When Cu2SiSe4 (#121) is calculated with SevenNet-0 (machine-learned potential) (remark: without LO-TO splitting), the highest zone-center phonon frequency is 360 cm⁻¹.

We ran GGA-PBEsol on Al2Fe6O (#225) (remark: without LO-TO splitting) and found that its highest zone-center phonon frequency is 439 cm⁻¹.